Formula & Symmetry & Method & Result & experiment \\
\hline
Ca$_{2}$FeMo$_{3}$O$_{12}$ & I4$_{1}$/a & r2SCAN+U & density 4.62 g/cm³; energy above competing phases 30 meV/atom & - \\
LiTiO$_{2}$ & I4$_{1}$/amd & DFT-r2SCAN & density 4.18 g/cm³; energy above competing phases -18 meV/atom; cohesive energy 5.86 eV/atom; states at Fermi level 0.26 per eV per atom & LiTiO2 (Fm-3m): density = 3.8 g/cm³ (powder, cubic, disordered Li and Ti) \\
Sc$_{8}$N$_{7}$ & Fm$\bar{3}$m & DFT-PBEsol & density 4.25 g/cm³; energy above competing phases 14 meV/atom; states at Fermi level 0.18 per eV per atom & - \\
Si$_{3}$O$_{6}$I & C2/m & DFT-r2SCAN & density 2.56 g/cm³; energy above competing phases 42 meV/atom; cohesive energy 5.91 eV/atom & - \\
CaMg5Ta2O2N6 & P4bm & DFT-r2SCAN & density 6.24 g/cm³; energy above competing phases 135 meV/atom; cohesive energy 5.44 eV/atom & - \\
SiSeS & Pmmn & rev-vdW-DF2 & density 3.40 g/cm³; energy above competing phases 64 meV/atom & SiSeS (phase not stated): density = 2.63 g/cm³ (orthorhombic, shock-synthesised) \\
PaSn4 & P4/mmm & DFT-r2SCAN & density 9.04 g/cm³; cohesive energy 4.06 eV/atom; states at Fermi level 0.694 per eV per atom & - \\
Y$_{3}$CCl & C2/m & DFT-r2SCAN & density 4.70 g/cm³; energy above competing phases 98 meV/atom; cohesive energy 5.22 eV/atom; states at Fermi level 0.44 per eV per atom & - \\
LiAlSi$_{2}$As$_{4}$ & I$\bar{4}$ & DFT-r2SCAN & density 3.75 g/cm³; energy above competing phases 17 meV/atom; cohesive energy 3.61 eV/atom & - \\
Li$_{2}$Nb$_{5}$Pd & P4/nmm & DFT-r2SCAN & density 6.92 g/cm³; energy above competing phases 30 meV/atom; states at Fermi level 0.84 per eV per atom & - \\
tsumoite (BiTe) & - & r2SCAN+rVV10 & density 8.00 g/cm³; energy above competing phases 4 meV/atom; cohesive energy 2.75 eV/atom; states at Fermi level 0.02 per eV per atom & density = 8.16 g/cm³ (tsumoite, hexagonal) \\
SbOF & P212121 & r2SCAN+D4 & density 5.21 g/cm³; energy above competing phases 27 meV/atom & - \\
NbNiTe$_{5}$ & Cmcm & r2SCAN+rVV10 & density 7.04 g/cm³; energy above competing phases -17 meV/atom; cohesive energy 3.83 eV/atom; states at Fermi level 0.27 per eV per atom & - \\
Rb$_{4}$Au$_{3}$Br & P4/mmm & DFT-r2SCAN & density 6.01 g/cm³; energy above competing phases 26 meV/atom & - \\
LaAuPbO & P4/nmm & optB86b-vdW & density 8.68 g/cm³; energy above competing phases 170 meV/atom; states at Fermi level 0.32 per eV per atom & - \\
ordered IrSb$_{2.25}$As$_{0.75}$ & R3 & r2SCAN+rVV10 & density 9.21 g/cm³; energy above competing phases 32 meV/atom; cohesive energy 4.43 eV/atom & - \\